Computed values

BEEF-vdW gives YZn3Al2 (space group Cmmm, orthorhombic) (constrained to the YCu3Al2 lattice) a mean density of states in a window of roughly ±0.2 eV centred on E_F of 0.433 states/eV per atom.
EAM (force field) gives CoNi7 (space group P-6m2, hexagonal) (remark: without LO-TO splitting) a highest phonon wavenumber at q = 0 (without LO–TO splitting) of 310 cm⁻¹.
HSE12 gives NaLi2AcP2 (space group P-3m1, trigonal) a calculated minimum direct band gap of 2.085 eV and a median ħω of optical transitions of 5.045 eV.
PBEsol gives Cs4Ge2Cl4IBr3 (space group Amm2, orthorhombic) a lowest optical-branch frequency at the BZ center (negative for an imaginary mode) of -98.99 cm⁻¹ and a RI at 193 nm of 1.909.
r2SCAN predicts that CaAl2Bi2 (space group P63/mmc, hexagonal) (constrained to the CaIn2Bi2 lattice) has a calculated bandgap of 0.00 eV.
r2SCAN gives Ag3TeSe4 (space group C2/m, monoclinic) an enthalpy of formation of -0.05 eV per atom.
evGW@r²SCAN predicts that B2PAs (space group R3m, rhombohedral) has a calculated bandgap of 1.84 eV.
HSE06 predicts that Mo6AgSe8 Chevrel phase has a mean density of states in a window of roughly ±0.4 eV centred on E_F of 0.372 states/eV per atom.
PBEsol gives Fe5GaSi2 (space group I4/mmm, tetragonal) a lowest optical-branch frequency at the BZ center (negative for an imaginary mode) of 158.2 cm⁻¹.
HSE06 gives Y2TaAs3O (space group Immm) a lowest optical-branch frequency at the BZ center (negative for an imaginary mode) of -84.35 cm⁻¹.
B3LYP predicts that CdLa2MnO6 (space group R-3) (on the lattice of MgLa2MnO6) has a calculated bandgap of 4.30 eV.
PBEsol gives Ta7Pd (space group Pm-3, cubic) a Voigt-Reuss-Hill Poisson ratio ν_VRH of 0.333, a longitudinal wave velocity of the polycrystalline aggregate of 4.459 km/s, a polycrystalline transverse sound velocity of 2.234 km/s and a Θ_D (elastic) of 287.5 K.
PBEsol gives Ta6Pt7 (space group R-3m, rhombohedral) a mean atomic volume of 16.3 Å3/atom.
optB88-vdW predicts that Ni5AuIn2 (space group I4/mmm, tetragonal) (constrained to the CoNi5In2 lattice) has a calculated bandgap of 0.00 eV.
vdW-DF2 predicts that OCl2 (space group I41/amd) has a directionally averaged hole effective mass (harmonic mean) of 1.871 m_e.
r2SCAN gives Sc2TiO (space group P63/mmc, hexagonal) (+1% isotropic strain within the (0001) plane) a mean density of states in a window of roughly ±0.2 eV centred on E_F of 0.803 states/eV per atom, a strain energy of 2.471 meV per atom and an average in-plane stress (σ_xx + σ_yy)/2 (tensile > 0) of 2.627 GPa.
MACE-MPA-0 (machine-learned potential) gives HfPtO4 (space group I41md, tetragonal) an elastic constant C44 of 71.36 GPa, a Voigt-Reuss-Hill Poisson ratio ν_VRH of 0.355, a longitudinal wave velocity of the polycrystalline aggregate of 5.354 km/s, a polycrystalline transverse sound velocity of 2.539 km/s and a Θ_D (elastic) of 371.1 K.
PBEsol gives In2Ga5P7 (space group R3m, rhombohedral) (+4.5% [0001] uniaxial strain) an effective mass of electrons of 0.07 m_e.
mBEEF gives BaSrTl2I6 (space group R3, rhombohedral) a photon energy at which the absorption coefficient reaches 10 μm⁻¹ of 4.302 eV, a reflectance (589 nm) of 10.79 %, a RI at 589 nm of 1.978, an extinction coefficient κ (λ = 589 nm) of 0.000, a RI at 193 nm of 1.531 and an extinction coefficient κ (λ = 193 nm) of 1.229.
GFN1-xTB (tight binding) predicts that a sheet of WMo2ReS8 (+2% uniaxial strain along a shortest lattice vector, other dimensions held) has a mean density of states in a window of roughly ±0.2 eV centred on E_F of 0.310 states/eV per atom, a strain energy of 3.024 meV per atom and an in-plane uniaxial stress (+ tensile, − compressive) of 1.650 N/m.
PBEsol+DMFT gives Fe2CoMn3 (space group P2/m, monoclinic) a largest long-lived d-shell local moment in the paramagnetic state of 0.873 μ_B, a maximum short-time (τ = 0) d-shell moment of 2.212 μ_B and a ratio of the quasiparticle effective mass to the band mass of 1.871.
LAK gives AlAsSiS (space group P3m1, trigonal) (-1% isotropic strain within the (0001) plane) a photon energy at which the absorption coefficient reaches 10 μm⁻¹ of 3.247 eV, a reflectance (589 nm) of 23.54 %, a RI at 589 nm of 2.885, an extinction coefficient κ (λ = 589 nm) of 0.000, a RI at 193 nm of 2.377 and an extinction coefficient κ (λ = 193 nm) of 1.889.
MGGAC predicts that Sr2OTe (space group P4/nmm, tetragonal) (pressure: 4 GPa) has a photon energy at which the absorption coefficient reaches 10 μm⁻¹ of 3.790 eV, a reflectance (589 nm) of 14.54 %, a RI at 589 nm of 2.233, an extinction coefficient κ (λ = 589 nm) of 0.000, a RI at 193 nm of 2.428 and an extinction coefficient κ (λ = 193 nm) of 1.157.
PET-OMat-S (machine-learned potential) predicts that CsLaAs (space group Imm2) has an enthalpy of formation of -0.37 eV per atom.